DFT results

PBEsol gives SrLaGaO4 (I4mm) a lattice constant a of 3.841 Å, a lattice constant c of 12.49 Å, a density of 6.493 g/cm³, a mean distance to the nearest neighbour of 2.104 Å, a shortest distance from Sr to its first shell of neighbours of 2.405 Å and a longest distance from Sr to its first shell of neighbours of 2.737 Å. Measurements on SrLaGaO4 (K2NiF4 type, I4/mmm) find a density of 6.388 g/cm³.
SevenNet-l3i5 (machine-learned potential) gives orthorhombic MgSiN₂ (ε_[100] = +3%, uniaxial) a volume of 11.0 Å³/atom.